Within LAK on r²SCAN geometries, In2O3:Mo (Ia-3, [Mo] = 9.5×10²⁰ cm⁻³, 3.12% of In sites) (neutral impurity under periodic boundary conditions, site surrounded by 6 O, site-symmetry group -3, cell held at the undoped r2SCAN lattice, without spin-orbit coupling) (remark: not checked against measurements; another form is close in energy, and other methods may prefer it; dopant states pin the Fermi level, so the carrier count is an estimate) is found to have a Fermi level above the conduction band edge of 0.362 eV.
Within PBEsol, the band of the symmetric C-H stretch of CH3 bonded to N (8 modes per cell) at the reacting site after the step Hf(NMe2)4 → Hf(NMe2)3* + NMe2* on bare GaN(10-10) (1.0 nm² cell) (remark: not checked against measurements; the product may have lower forms; rough, from few k-points) is found to have an infrared intensity (per cell, summed over both in-plane directions) of 250 km/mol.
Within r2SCAN, an O atom (bonded to 2 In and 2 Zn; 2.55 Å from the defect) at interstitial H (charge +1; as a hydroxyl; nearest metals Zn at 2.3 Å, Zn at 2.4 Å, Zn at 2.5 Å, Zn at 2.6 Å and In at 2.8 Å) in amorphous In-Ga-Zn oxide (In:Ga:Zn = 1:3:6) (remark: not checked against measurements; a learned potential made the glass; includes a lasting rearrangement of the glass; without the cell's charged background, about 0.2 eV higher per unit of positive charge; with the core hole its sign may differ) is found to have an initial-state O 1s binding-energy shift (relative to its element's mean in the defect-free film) of -0.32 eV and an initial-state O 1s binding-energy shift (relative to the same atom without the defect) of 0.21 eV.
Within r²SCAN+rVV10, the reaction O-H* + WF6 → O-WF5* + HF (first ligand exchange) on chlorinated α-Al2O3(0001) with 5.1 terminal Cl and 5.1 bridging OH per nm² (A_cell = 1.37 nm²) (remark: not checked against measurements) is found to have a reaction energy (from the separated reactants to the separated products, at the best site found) of 1.32 eV.
Within r²SCAN+rVV10, boron ad-atom on a single freestanding sheet of 2H-phase MoSe2 (remark: the same atoms are lower as another defect; not checked against measurements) is found to have a formation energy when neutral (from α-B) of 3.63 eV.
interstitial H near the interface of Si3N4 on Si(001) (0.4 Å into the amorphous Si3N4 from interface 1, bonded to 1 N at charge +1, bonded to 1 Si at charge -1, Fermi level at the VBM of Si, against H2 molecules) was studied in HISS (remark: one site in one model; its depth differs with its charge; not checked against measurements), where its formation energy (charge +1) equals -0.59 eV.
Within r²SCAN+rVV10, initially bare AlN(10-10), after replacing 4.3 N per nm² by 3 F each (0.93 nm² slab cell) (remark: a rebuilt layer, which a real surface needn't reach) is found to have a lowest unoccupied level of the slab's upper half (relative to vacuum) of -3.51 eV.
Within LAK on r²SCAN geometries, an O atom (bonded to 4 In; 3.87 Å from the defect) at an O vacancy holding one H (charge +1; as H on metal; the missing O was bonded to 2 In and 2 Zn; nearest metals Zn at 1.9 Å, In at 2.2 Å, In at 2.3 Å, Zn at 2.7 Å and In at 3.8 Å) in a-In-Zn-O (cation ratio In:Zn = 5:1) (remark: such values missed their lab check; a learned potential made the glass) is found to have a quadrupole coupling C_Q of ¹⁷O of 2.28 MHz.
HBr adsorbed on the bare (111) surface of Si in a (2×2) adatom plus rest-atom reconstruction (coverage 0.65 per nm², reacted: split into Br (on Si) and H (on Si), 1 Br-H bond opened) was studied in ωB97M-V//r²SCAN+rVV10 (remark: the same calculation in r2SCAN+rVV10 missed its lab check; other products may be lower), where its reactive adsorption energy from the gas (negative if exothermic) equals -2.90 eV.
A C atom (bonded to 2 H, N and C; one of 4 alike) of intact adsorbed SiH2(NEt2)2 on (0001) surface of ruthenium with every fcc hollow occupied by one hydrogen atom (adsorbate coverage of 0.63 per nm²) was studied in r²SCAN on r²SCAN+rVV10 geometries (remark: at best metastable, as a reacted form is lower), where its Bader charge of C (ground state) equals 0.37 e, its Bader charge of C (with the core hole, counting its charge) equals -0.75 e, its adsorbate's gain of Bader electrons with the core hole (which overstates the charge transfer) equals 0.47 and its range of the initial-state C 1s shifts over the like atoms (highest less lowest) equals 0.27 eV.
An O atom (bonded to 2 In and 1 Ga; 2.76 Å from the defect) at an O vacancy holding two H (charge 0; as two H on metals; the missing O was bonded to 3 In and 1 Ga; nearest metals Ga at 1.9 Å, In at 2.3 Å, In at 2.4 Å, In at 2.8 Å and Zn at 3.3 Å) in amorphous InGaZnO4 of low density (5.53 g/cm³) was studied in LAK on r²SCAN geometries (remark: such values missed their lab check; a learned potential made the glass; includes a lasting rearrangement of the glass; the sign means little, as η is near 1), where its quadrupole coupling C_Q of ¹⁷O equals 3.93 MHz.
Within PBEsol on HSE06 geometries, Pd on Ga's site in β-Ga2O3 [C2/m] (charge -1, spin 1, on the Ga site with 6 O at a mean 2.00 Å, about Cs symmetry, nucleus: Pd with 6 O at 2.12 to 2.24 Å, part of the defect and with the most spin) (remark: transition-metal guests' couplings missed their lab check; the orbital term is left out, and may be large) is found to have an isotropic ¹⁰⁵Pd hyperfine coupling a of 56.3 MHz and an axial ¹⁰⁵Pd hyperfine coupling b (A∥ = a + 2b) of 3.03 MHz.
Within r²SCAN+rVV10, the reaction N-H* + BF3 → N-BF2* + HF (first ligand exchange) on β-Si3N4(0001) surface with 6.0 NH2/nm² and 6.0 NH/nm² (A_cell = 1.50 nm²) (remark: charges from the smooth valence density) is found to have a Bader charge of the reacting H atom at the transition state of 0.67 e, a Bader charge of the reacting B atom at the transition state of 2.41 e and a Bader charge of the reacting F atom at the transition state of -0.79 e.
The C_O–Si_Zr center in monoclinic zirconia [P2_1/c] (charge -2, at a 4-fold site of O, C1 symmetry, local vibrational mode: the 2nd highest of 2) was studied in RPBE at r²SCAN's lattice (remark: its lab check passed, but had no case like this; the structure may be metastable in r2SCAN; may lie within the host's longitudinal optical band), where its harmonic wavenumber equals 830 cm-1.
Within PBEsol, the (243) surface of TiN [Fm-3m] (unreconstructed, vicinal to N-ended (111), lowest-energy edge termination in PBEsol at midway chemical potentials, whose least coordinated atom is N with 3 neighbours, with 1 fewer N atom per period than the crystal and its terraces would have) (remark: not checked against measurements) is found to have a work function of 5.09 eV. In the lab, TiN (Fm-3m) shows a work function of 3.74 eV (approximate value).
Within r²SCAN-D4/SMD//B3LYP-D4, the aqueous cleavage of the Ga-N bond of GaF2(H2O)-NHGa(OH)2(H2O) (a cluster model of GaN) by F⁻ (3 further explicit waters, etchant at 1 mol/L, a path on which the metal first binds the new group) (remark: this method missed its lab check; the change with temperature is unreliable; the metal has fewer neighbors than in many solids, so may react far more easily than its film; the metal may hold too few waters; ωB97M-V's barriers on metals are below measured ones; forms with a further bridge, which can be much lower, were left out) is found to have a log10 of the Eyring rate per bond in s⁻¹ (80 °C, 1 mol/L of etchant) of 4.2.
Within r2SCAN, a free-standing [100] NW (diameter 0.99 nm) of tantalum nitride [Fm-3m] (modeled as a periodic Ta16N16 cell of 32 atoms) (remark: this method missed its lab check on elements' work functions; magnetic here, unlike the bulk, perhaps spuriously) is found to have a work function of 3.23 eV.
Within PBEsol on HSE06 geometries, the Sr_Hf–Ti_Hf center in HZO [Pc] (polar orthorhombic phase, Hf and Zr in alternate (001) planes, charge -1, spin 1/2, about C1 symmetry, nucleus: O with 1 O at 2.07 Å, 1 Hf at 2.08 Å, 1 Zr at 2.10 Å and 1 Sr at 2.33 Å, with the most spin) (remark: this charge is never the stable one) is found to have an isotropic ¹⁷O hyperfine coupling a of -37.0 MHz, an axial ¹⁷O hyperfine coupling b (A∥ = a + 2b) of -78.1 MHz, a quadrupole coupling eQVzz/h of ¹⁷O of -7.54 MHz and a net spin on the atom (in its Voronoi cell) of 0.497 electrons.
Within r²SCAN+rVV10, the band of the O-C stretch of CH3 bonded to O (mixed with the bend of CH bonded to two C and Hf; 2 modes per cell) at the reacting site after the step O-H* + Hf(MeCp)2Me(OMe) → O-Hf(MeCp)2(OMe)* + CH4 on Q³ α-cristobalite SiO2(101) surface (4.9 SiOH nm⁻²) (1.6 nm² per periodic cell) (remark: not checked against measurements; the product may have lower forms) is found to have an infrared intensity (per cell, field normal to the surface) of 18 km/mol.
Sc on Hf's site next to Si on Hf's site in monoclinic HfO2 [P21/c] (charge 0, spin 1/2, about C1 symmetry, nucleus: O with 1 O at 2.10 Å and 3 Hf at 2.10 to 2.16 Å, 2.1 Å from the atom with the most spin) was studied in PBEsol on HSE06 geometries (remark: a lower, rearranged state exists), where its isotropic ¹⁷O hyperfine coupling a equals -55.6 MHz, its axial ¹⁷O hyperfine coupling b (A∥ = a + 2b) equals -68.1 MHz, its quadrupole coupling eQVzz/h of ¹⁷O equals -5.35 MHz and its net spin on the atom (in its Voronoi cell) equals 0.426 electrons.
Within PBEsol, the band of the C-H stretch of CH3 bonded to N (the lower in wavenumber of 2 such; 2 modes per cell) at the reacting site after the step SiMe3* → SiMe2* + Me* (earlier: SiMe3(NMe2) dissociates at its bond to NMe2) on clean Ir(111) (1.0 nm² per periodic cell) (remark: the product may have lower forms) is found to have a mean length of the stretching bonds of 1.122 Å.
the bimolecular oxidative-addition reaction between RhH(PF3)3(g) and HCl(g) producing RhH2Cl(PF3)3(g) was studied in r²SCAN-D4//ωB97X-D3(BJ) (remark: the same calculation in ωB97M-V missed its lab check on activation energies), where its activation enthalpy at 298 K (from separated reactants, singlet path) equals -4.3 kJ/mol.
Within rev-vdW-DF2, SiH3SiH2 adsorbed on the CO-precovered (3.4 nm⁻²), Co/Si-terminated CoSi(100) surface (slab cell with a surface area of 1.17 nm²) is found to have a shortest bond from adsorbate Si to surface Co of 2.29 Å, a shortest bond from adsorbate Si to surface Si of 2.78 Å, a shortest bond from adsorbate H to surface Co of 1.53 Å, a longest Si-H bond length within the adsorbate of 1.80 Å and a Si-Si bond length within the adsorbate of 2.40 Å.
Within r2SCAN, an O atom (bonded to 3 In and 1 Zn; 3.52 Å from the defect) at an O vacancy (charge +2; the missing O was bonded to 4 In; nearest metals In at 2.3 Å, In at 2.4 Å, In at 2.5 Å, In at 2.8 Å and Zn at 3.4 Å) in amorphous In-Zn oxide (In:Zn = 2:1) (remark: not checked against measurements; a learned potential made the glass; without the cell's charged background, about 0.2 eV higher per unit of positive charge; with the core hole its sign may differ) is found to have an initial-state O 1s binding-energy shift (relative to its element's mean in the defect-free film) of 0.39 eV and an initial-state O 1s binding-energy shift (relative to the same atom without the defect) of 0.02 eV.